{"formula": "HfSi on AlGaAs2(001)", "xc": "r²SCAN with HSE06 band edges", "remark": "this method failed a lab check: a barrier's change between two contacts on one III–V crystal; this method failed a lab check: a barrier's change between two nitrides or other such compounds on Si or Ge", "E_c − E_F at the interface [eV]": 0.98, "E_F − E_v at the interface [eV]": 0.76}
{"formula": "orthorhombic BaGeO₃(001)/tetragonal CdSnAs₂(110) heterojunction", "xc": "r²SCAN+rVV10 with HSE06 band edges", "valence band offset (BaGeO₃ relative to CdSnAs₂) [eV]": -3.10}
{"formula": "BaₓSr₁₋ₓZrO₃ (x = 0.5)/LaₓY₁₋ₓScO₃ (x = 0.5) heterostructure grown on PrScO₃(001)", "xc": "a dielectric-dependent hybrid + SOC", "valence band offset (Ba₀.₅Sr₀.₅ZrO₃ relative to La₀.₅Y₀.₅ScO₃) [eV]": -0.548, "computed band gap of Ba₀.₅Sr₀.₅ZrO₃ [eV]": 5.599, "computed band gap of La₀.₅Y₀.₅ScO₃ [eV]": 6.226}
{"formula": "orthorhombic Cu₃Sn(100) on rhombohedral InGaZnO₄(11-20)", "xc": "r²SCAN+rVV10", "remark": "this method failed a lab check: work of separation", "work of separation [J m⁻²]": 0.90}
{"formula": "tetragonal CdSnP₂(100) on tetragonal ZnSnP₂(100), fit 2", "xc": "r²SCAN+rVV10", "smallest atom-to-atom distance between the two slabs [Å]": 2.38}
{"formula": "GaAs(110) covered by Pb", "measured": "Pb on GaAs: Schottky barrier for electrons 0.8 eV (n-type, I-V), Schottky barrier for holes 0.52 eV (single crystal, (100) face, p-type, I-V)", "xc": "r²SCAN with HSE06 band edges", "remark": "this method failed a lab check: a barrier's change between two contacts on one III–V crystal; this method failed a lab check: a barrier's change between two nitrides or other such compounds on Si or Ge", "E_c − E_F at the interface [eV]": 0.82, "E_F − E_v at the interface [eV]": 0.40}
{"formula": "cubic AlAs(110)/α-CdP₂(100) heterojunction", "xc": "r²SCAN+rVV10 with HSE06 band edges", "valence band offset (AlAs relative to CdP₂) [eV]": -0.26, "conduction band offset (AlAs relative to CdP₂) [eV]": -0.40}
{"formula": "orthorhombic TiSi(001) on hexagonal CdS(11-20)", "xc": "r²SCAN+rVV10", "shortest nearest-neighbour distance across the interface [Å]": 2.27, "interface dipole [eV]": -0.40}
{"formula": "LaLuO₃/PbHfₓSn₁₋ₓO₃ (x = 0.75) heterostructure grown on BaSnO₃(001)", "xc": "a dielectric-dependent hybrid + SOC", "valence band offset (LaLuO₃ relative to PbHf₀.₇₅Sn₀.₂₅O₃) [eV]": -0.251, "computed band gap of LaLuO₃ [eV]": 6.608, "computed band gap of PbHf₀.₇₅Sn₀.₂₅O₃ [eV]": 3.322}
{"formula": "film of crystalline MgTi on a-Al₂O₃", "xc": "r²SCAN", "remark": "a learned potential made the glass; this method failed its lab check", "effective workfunction Φ_eff [eV]": 3.382}
{"formula": "orthorhombic Pd₂B(110) on a monoclinic V₂O₅(001) substrate", "xc": "r²SCAN+rVV10 with HSE06 band edges", "remark": "this method failed a lab check: a barrier's change between two metals on one substrate", "E_c − E_F at the interface [eV]": 0.35, "E_F − E_v at the interface [eV]": 2.48}
{"formula": "hexagonal La(0001) on an orthorhombic FeP₂(001) substrate", "xc": "r²SCAN+rVV10 with HSE06 band edges", "remark": "this method failed a lab check: a barrier's change between two metals on one substrate", "E_c − E_F at the interface [eV]": 0.82, "E_F − E_v at the interface [eV]": 0.79}
{"formula": "cubic LuS(100) on rhombohedral BaGeF₆(01-12)", "xc": "r²SCAN+rVV10", "remark": "this method failed a lab check: work of separation", "work of separation [J m⁻²]": 0.45}
{"formula": "In₂AsP(001) covered by TaNi₂", "xc": "r²SCAN with HSE06 band edges", "remark": "this method failed its lab check", "E_c − E_F at the interface [eV]": -0.06, "E_F − E_v at the interface [eV]": 0.81}
{"formula": "c-BN(001) covered by Co", "xc": "r²SCAN with HSE06 band edges", "remark": "this method failed its lab check", "E_c − E_F at the interface [eV]": 3.29, "E_F − E_v at the interface [eV]": 2.49}
{"formula": "In₀.₀₆₂₅Ga₀.₉₃₇₅As₀.₆₈₇₅P₀.₃₁₂₅/AlAs₀.₇₅P₀.₁₂₅Sb₀.₁₂₅ heterostructure grown on GaAs(001)", "xc": "HSE06 + SOC", "conduction band offset (AlAs₀.₇₅P₀.₁₂₅Sb₀.₁₂₅ relative to In₀.₀₆₂₅Ga₀.₉₃₇₅As₀.₆₈₇₅P₀.₃₁₂₅) [eV]": -0.066, "valence band offset (In₀.₀₆₂₅Ga₀.₉₃₇₅As₀.₆₈₇₅P₀.₃₁₂₅ relative to AlAs₀.₇₅P₀.₁₂₅Sb₀.₁₂₅) [eV]": 0.236, "computed band gap of In₀.₀₆₂₅Ga₀.₉₃₇₅As₀.₆₈₇₅P₀.₃₁₂₅ [eV]": 1.474, "computed band gap of AlAs₀.₇₅P₀.₁₂₅Sb₀.₁₂₅ [eV]": 1.644}
{"formula": "Zr2Ag on 3C-SiC(001)", "xc": "r²SCAN", "interfacial energy per unit area (γ_int) [J m⁻²]": 1.21}
{"formula": "tetragonal CdZnTe₂(100) [zincblende (110)]/cubic ScPdSb(110) heterojunction", "xc": "r²SCAN+rVV10 with HSE06 band edges", "valence band offset (CdZnTe₂ relative to ScPdSb) [eV]": -1.46, "conduction band offset (CdZnTe₂ relative to ScPdSb) [eV]": -0.33}
{"formula": "tetragonal ZrH₂(101) on tetragonal PdHg(110)", "xc": "r²SCAN+rVV10", "work of separation [J m⁻²]": 2.09, "shortest nearest-neighbour distance across the interface [Å]": 1.97, "contact potential difference (CPD) [eV]": -0.76}
{"formula": "film of CrFe on a-Al₂O₃", "xc": "r²SCAN", "remark": "a learned potential made the glass; this method failed a lab check: effective work function on HfO₂", "effective workfunction Φ_eff [eV]": 4.223}
{"formula": "AlAs(001) covered by ScSn₂", "xc": "r²SCAN", "interfacial energy per unit area (γ_int) [J m⁻²]": 0.16}
{"formula": "Yb3Ge5 on InP(110)", "xc": "r²SCAN with HSE06 band edges", "remark": "this method failed a lab check: a barrier's change between two contacts on one III–V crystal; this method failed a lab check: a barrier's change between two nitrides or other such compounds on Si or Ge", "E_c − E_F at the interface [eV]": 0.23, "E_F − E_v at the interface [eV]": 1.11}
{"formula": "cubic Lu₂O₃(110) on fcc Ag(110)", "xc": "r²SCAN+rVV10", "remark": "this method missed its lab check", "film-normal component of the film material's bulk static dielectric tensor": 11.8, "bulk high-frequency dielectric constant of the film material along the film normal": 3.94}
{"formula": "AlAs(001) covered by Zr₂Ga", "xc": "r²SCAN with HSE06 band edges", "remark": "this method failed its lab check", "E_c − E_F at the interface [eV]": 0.58, "E_F − E_v at the interface [eV]": 1.41}